DFT results

With HSE06 ΔSCF, we obtain for an added O atom (bonded to 3 Hf at 2.03 to 2.28 Å; 5.7 Å into the amorphous HfO2 from the interface) at interstitial O (charge -2; 5.8 Å into the amorphous HfO2 from the interface) in a stack of amorphous InGaZnO4 with an amorphous HfO2 overlayer (remark: atoms' shifts narrowly missed their lab check; one small model of the interface; includes a wider rearrangement of the stack; atoms move off their sites) an oxygen 1s binding energy minus its average over the interior of the amorphous HfO2 lacking the defect of -0.50 eV.
Calculations on an O atom (bonded to C and Al, and to Cu of the surface) of intact adsorbed AlMe2(OiPr) on bare Cu(111) slab (adsorbate coverage of 0.67 per nm²) with r2SCAN ΔSCF on r2SCAN+rVV10 geometries (remark: not checked against measurements) yield a core-level O 1s binding-energy shift (relative to O bonded to C and Al in gaseous AlMe2(OiPr), after adding the adsorbate-free surface's work function) of -1.09 eV, an initial-state part of the O 1s shift (relative to O bonded to C and Al in gaseous AlMe2(OiPr), after adding the adsorbate-free surface's work function) of 1.45 eV and a final-state (screening) part of the O 1s shift (relative to O bonded to C and Al in gaseous AlMe2(OiPr), after adding the adsorbate-free surface's work function) of -2.54 eV.
With HSE06 ΔSCF, we obtain for an O atom (bonded to 2 Si at 1.75 Å and 1 Hf at 2.19 Å; 4.4 Å from the defect's centre; 0.3 Å into the amorphous SiO2 from the interface) at an O vacancy (charge +2; 1.9 Å into the amorphous SiO2 from the interface) in a stack of monoclinic HfO2(001) on amorphous SiO2 (remark: atoms' shifts narrowly missed their lab check; one small model of the interface; includes a wider rearrangement of the stack; includes this model's interface dipole) an O 1s binding energy shift with respect to the average peak position within the monoclinic HfO2 without the defect of 3.18 eV.
Calculations on an O atom (neighbours Ga at 1.98 Å (which has 5 O), In at 2.03 Å (4 O), In at 2.16 Å (5 O); 2.78 Å from the defect) at an O vacancy (charge +2; the missing O was bonded to 1 In and 2 Ga; nearest metals In at 2.4 Å, Ga at 2.9 Å, In at 3.3 Å, Ga at 3.4 Å and Ga at 3.5 Å) in amorphous In-Ga mixed oxide with a molar In-to-Ga ratio of 1:1 with LAK ΔSCF on r2SCAN geometries (remark: not checked against measurements; a learned potential made the glass; includes a lasting rearrangement of the glass; without the cell's charged background, about 0.2 eV higher per unit of positive charge) yield an O 1s core-level shift (CLS) from the mean O binding energy in the pristine film of 0.03 eV.
With PBEsol ΔSCF on r2SCAN+rVV10 geometries, we obtain for an O atom (in a molecule with no bond to the surface; bonded to C and Si; one of 3 alike) of intact adsorbed (3-aminopropyl)triethoxysilane on hydroxylated α-Al2O3(0001) (15.3 bridging OH/nm²) (adsorbate coverage of 0.73 per nm²) (remark: not checked against measurements) a core-level O 1s binding-energy shift (relative to O bonded to C and Si in gaseous APTES) of -0.16 eV.
With r2SCAN ΔSCF on HSE06 geometries, we obtain for an O atom (bonded to 1 H at 0.97 Å and 2 Si at 1.77 to 1.80 Å; bonded to the added H; 0.9 Å into the amorphous SiO2 from the interface at the Si face (0001) of 4H-SiC) at interstitial H (charge +1; 1.4 Å into the amorphous SiO2 from the interface at the Si face (0001) of 4H-SiC) in a stack of nitrided 4H-SiC/SiO2 stack with (0001) and (000-1) interfaces (remark: atoms' shifts narrowly missed their lab check; one small model of the interface) an O 1s core-level shift relative to the same atom in the defect-free structure of 3.67 eV.
With r2SCAN ΔSCF on r2SCAN+rVV10 geometries, we obtain for an O atom (in C4H10InO3; bonded to O and C) of the adsorbed product of the step O-InEt2* + O3 → O-InEt(OOOEt)* (earlier: InEt3 binds at O-H and loses Et as C2H6) on α-cristobalite SiO2(101) slab with single (Q3) silanols at a coverage of 4.9 nm⁻² (adsorbate coverage of 0.61 per nm²) (remark: not checked against measurements; the product may have lower forms) an O 1s BE shift (reference: O attached to O in O3 vapor) of -2.41 eV, an initial-state contribution to the O 1s core-level shift relative to O bonded to O in gas-phase O3 of -0.50 eV and a final-state term of the O 1s CLS (ref. O bound to O in gas-phase O3) of -1.91 eV.
With PBEsol ΔSCF on HSE06 geometries, we obtain for an O atom (bonded to 2 Si at 1.79 to 1.91 Å and 1 In at 2.19 Å; 2.4 Å from the defect's centre; 0.4 Å into the amorphous SiO2 from the interface) at interstitial O (charge -2; 1.6 Å into the amorphous SiO2 from the interface) in a stack of amorphous InGaZnO4 with an amorphous SiO2 overlayer (remark: atoms' shifts narrowly missed their lab check; one small model of the interface; includes a wider rearrangement of the stack; atoms move off their sites; includes this model's interface dipole) an oxygen 1s binding energy minus its average over the interior of the amorphous InGaZnO4 lacking the defect of -0.81 eV, an O 1s core-level shift in the initial-state approximation, relative to the average for atoms inside the amorphous InGaZnO4 in the absence of the defect of -1.37 eV and a final-state shift ΔE_FS(O 1s) vs. the mean line inside a-InGaZnO4 without the defect of 0.56 eV.
With r2SCAN ΔSCF, we obtain for an O atom (of a hydroxyl; neighbours Zn at 2.05 Å (which has 4 O), In at 2.14 Å (5 O); H at 0.965 Å; 0.97 Å from the defect) at interstitial H (charge -1; as a hydroxyl; nearest metals Zn at 2.7 Å, In at 2.7 Å, Zn at 2.8 Å, Zn at 3.1 Å and Zn at 3.1 Å) in amorphous In-Zn mixed oxide with a molar In-to-Zn ratio of 1:2 (remark: a learned potential made the glass; it may ionize in a larger cell; metals trap two of the electrons, and in HSE06 such forms are almost never as stable as charge +1; includes a lasting rearrangement of the glass; without the cell's charged background, about 0.2 eV higher per unit of positive charge) an O 1s core-level shift (CLS) from the mean O binding energy in the pristine film of 1.52 eV.
Calculations on an O atom (neighbours Ga at 1.83 Å (which has 4 O), Ga at 1.90 Å (5 O), Zn at 2.02 Å (3 O); 3.66 Å from the defect) at an O vacancy holding one H (charge -1; as H on metal; the missing O was bonded to 1 In, 1 Ga and 1 Zn; nearest metals Ga at 1.8 Å, Zn at 2.1 Å, In at 2.6 Å, Zn at 3.0 Å and Ga at 3.2 Å) in amorphous oxide with a metal composition of In:Ga:Zn = 1:2:1 with HSE06 ΔSCF on r2SCAN geometries (remark: not checked against measurements; a learned potential made the glass; it may ionize in a larger cell; metals trap two of the electrons, and in HSE06 such forms are almost never as stable as charge +1; without the cell's charged background, about 0.2 eV higher per unit of positive charge) yield an O 1s core-level shift (CLS) from the mean O binding energy in the pristine film of -1.02 eV.
Calculations on an O atom (neighbours Ga at 1.82 Å (which has 4 O), Ga at 1.83 Å (4 O), Zn at 1.93 Å (4 O)) in amorphous Ga-Zn mixed oxide with a molar Ga-to-Zn ratio of 1:1 (quenched structure 5, no defects) with LAK ΔSCF on r2SCAN geometries (remark: not checked against measurements; a learned potential made the glass) yield an O 1s core-level shift (CLS) from the mean O binding energy in the pristine film of 0.26 eV.
Calculations on an O atom (bonded to 1 Ga at 1.83 Å, 1 Al at 1.84 Å and 1 Cu at 1.91 Å; bonded to the added Cu; 0.7 Å into the amorphous InGaZnO4 from the interface) at Cu on Ga's site with added H (charge 0; spin moment 1 μB; 1.5 Å into the amorphous InGaZnO4 from the interface) in a stack of amorphous InGaZnO4 with an amorphous Al2O3 overlayer with r2SCAN ΔSCF on HSE06 geometries (remark: atoms' shifts narrowly missed their lab check; one small model of the interface; the mean of any spin-split line; includes a wider rearrangement of the stack) yield an O 1s core-level shift relative to the same atom in the defect-free structure of 0.45 eV.
With r2SCAN ΔSCF on HSE06+D3(BJ) geometries, we obtain for an O atom (bonded to 3 Hf at 2.01 to 2.15 Å; 2.4 Å from the defect's centre; 6.5 Å into the amorphous HfO2 from the other interface) at an O vacancy (charge +2; 5.1 Å into the amorphous HfO2 from the interface) in a stack of amorphous HfO2/monolayer MoS2 stack (remark: atoms' shifts narrowly missed their lab check; one small model of the interface; includes a wider rearrangement of the stack) an O 1s core-level shift relative to the same atom in the defect-free structure of 0.81 eV.
With HSE06 ΔSCF on r2SCAN+rVV10 geometries, we obtain for an O atom (in C5HF6O2; bonded to C, and to In of the surface; accepting an H bond from O; one of 2 alike) of reacted hexafluoroacetylacetone (enol) (split into C5HF6O2 (on In) and H (on O)) on OH-terminated bixbyite In2O3(111) with a bridging OH density of 3.4 nm⁻² (adsorbate coverage of 0.56 per nm²) (remark: not checked against measurements; other products may be lower) a ΔE_B(O 1s) vs. O bonded to C in gas-phase Hhfac of -2.50 eV.
Calculations on an O atom (bonded to 1 Si at 1.57 Å and 1 La at 2.24 Å with an angle of 120°; bonded to the added La; 3.5 Å into the amorphous SiO2 from the electrode's outer plane) at La on Si's site (3.9 Å into the amorphous SiO2 from the electrode's outer plane) in a stack of amorphous SiO2 capacitor with Mo(110) electrodes and 1.8 excess O atoms per nm² with PBEsol ΔSCF on r2SCAN geometries (remark: atoms' shifts narrowly missed their lab check; one small model of the interface; the stack has a lower, rebuilt form; includes a wider rearrangement of the stack; atoms move off their sites) yield an O 1s core-level shift relative to the same atom in the defect-free structure of -2.33 eV, an initial-state contribution to the O 1s core-level shift relative to the same atom without the defect of -1.77 eV and a final-state contribution to the O 1s core-level shift relative to the same atom without the defect of -0.56 eV.
Calculations on an O atom (neighbours Ga at 1.83 Å (which has 4 O), Ga at 1.85 Å (4 O), Ga at 1.86 Å (5 O); 2.79 Å from the defect) at an O vacancy (charge +2; the missing O was bonded to 2 Ga; nearest metals Ga at 2.5 Å, Ga at 2.9 Å, Ga at 3.2 Å, Ga at 3.4 Å and Ga at 3.6 Å) in Ga2O3 in the amorphous phase with LAK ΔSCF on r2SCAN geometries (remark: not checked against measurements; a learned potential made the glass; includes a lasting rearrangement of the glass; without the cell's charged background, about 0.2 eV higher per unit of positive charge) yield an O 1s core-level shift (CLS) from the mean O binding energy in the pristine film of 1.05 eV.